Calculated properties

The (100) surface of Ag5Al3 [C2/m] (13.9 Å film) was studied in DFT (PBEsol), where its electronic density of states near the Fermi level (within about 0.2 eV) equals 0.291 states/eV per atom.

Neutral Pb on the S site (Pb_S) (next to 3 Bi and 3 Pb) in Pb2Bi2S3Po2 [P-3m1] (36-atom cell) was studied in r2SCAN+rVV10, where its average outward displacement of the defect's nearest neighbors equals 0.131 angstrom and its maximum atomic displacement in the host lattice equals 0.352 angstrom.

NbRu5 [Cmmm] was studied in WC, where its electronic density of states near the Fermi level (within about 0.2 eV) equals 1.058 states/eV per atom.

Within DFT (PBEsol), the (010) surface of Sr2Ni2As2N [C2/m] (9.9 Å film) is found to have a workfunction of 3.81 eV.

The (010) surface of Ta3Nb2Fe [Cmmm] (13.5 Å film) was studied in HSE06 hybrid DFT (remark: doubtful), where its magnetic moment per atom equals 0.30 μ_B/atom.

PtSSe [C2/m] was studied in BEEF-vdW (remark: doubtful: it includes the strain energy of another functional's geometry), where its heat of formation equals -0.31 eV per atom.

A Sb dopant on a Sn site (Sb_Sn) (next to 6 S) in Sn3PtS7Se [Cm] (1 in 6) was studied in MS1 (remark: doubtful: the moment doesn't fit the electron count, so bands are partly filled on this k-mesh), where its calculated widest band gap in the vicinity of the Fermi level equals 0.463 eV and its calculated HOMO-LUMO gap equals 0.000 eV.

Within DFT (PBEsol), the (010) surface of TaFeGe [Pnma] (3.8 Å film) is found to have an E_surf of 2.25 J m-2.

Within MS-B86bl, HfZrS2Te2 [C2/m] is found to have an electronic density of states near the Fermi level (within about 0.4 eV) of 0.314 states/eV per atom.

Within DFT (PBEsol), a neutral Ta vacancy (9-fold site) in T2-Ta5B2Si [I4/mcm] (32-atom cell) is found to have an electronic density of states near the Fermi level (within about 0.4 eV) of 0.383 states/eV per atom.

Within DFT (PBEsol), the (100) surface of LaNi9In2 [P4/mbm] (4.1 Å film) is found to have a magnetic moment per atom of 0.25 μ_B/atom.

Within r2SCAN meta-GGA, K2MnCl4Br2 [I4/mmm] is found to have a largest on-site spin moment of 3.063 μB.

Within DFT (PBEsol), a (100) film of HfNbPd (about 8 Å thick (on the ordered crystal's own axes), with Pt for the outermost Pd) is found to have a ⟨dNN⟩ of 2.650 angstrom, an out-of-plane distance between the outermost atoms of 6.672 angstrom and a distance from a substituent to the closest unsubstituted atom of the slab of 2.660 angstrom.

Within r2SCAN meta-GGA, the (100) surface of AgGaS2 [Pmn21] (7.8 Å film) is found to have an electron affinity of 4.06 eV.

Within r2SCAN meta-GGA, a vanadium dopant on an Al site in NiAs-type AlAs [P63/mmc] (1 in 36) is found to have a cell length a of 3.760 angstrom, a cell parameter along the c axis of 5.895 angstrom, an avg. dopant–NN distance (6 neighbors) of 2.626 angstrom and a relative change in mean atomic volume of -0.134 %.

Within DFT (PBEsol), a (110)-oriented film of Zr2NbIn (about 12 Å thick) is found to have a cell length a of 4.973 angstrom, a b of 6.652 angstrom, a ⟨dNN⟩ of 2.902 angstrom and an out-of-plane distance between the outermost atoms of 10.17 angstrom.

Cu2GeSe3 [Cm] was studied in HSE06 hybrid DFT, where its electronic density of states near the Fermi level (within about 0.4 eV) equals 0.060 states/eV per atom.

Within rMS-RPBEl, the (110) surface of SrLaCoH6 [F-43m] (5.1 Å film) (remark: doubtful: it includes the strain energy of another functional's geometry) is found to have an E_surf of 0.61 J m-2.

Within DFT (PBEsol), Ti3Ir [Fm-3m] is found to have a bulk elastic modulus of 184 GPa.

The (10-10) surface of Zr2CoGa3 [P63/mmc] (4.5 Å film) was studied in r2SCAN meta-GGA, where its ⟨dNN⟩ equals 2.645 angstrom, its separation of the film's two opposite outermost atomic planes equals 3.292 angstrom and its minimum nearest-neighbour distance equals 2.513 angstrom.

The (100) surface of CdZn4Se4Te [Imm2] (8.2 Å film) was studied in DFT-LDA, where its ionization energy equals 5.52 eV.

Ti8TaWCo6 [I4/mmm] was studied in HSE06 hybrid DFT, where its heat of formation equals -0.04 eV per atom.

Rb2MnF5 [P4/mmm] was studied in CHGNet 0.3.0 (machine-learned potential) (remark: not the ground state), where its VRH shear modulus G equals 9.07 GPa, its Hill Young's modulus EH equals 24.11 GPa, its elastic constant C11 equals 37.73 GPa, its elastic constant C12 equals 12.17 GPa, its elastic constant C13 equals 13.73 GPa and its elastic constant C33 equals 62.29 GPa.

A neutral In vacancy (site 1 of 3) in In3GaAl3P7 [Cm] (42-atom cell) was studied in GAM (remark: doubtful), where its total spin magnetic moment of the cell equals 1.054 μB.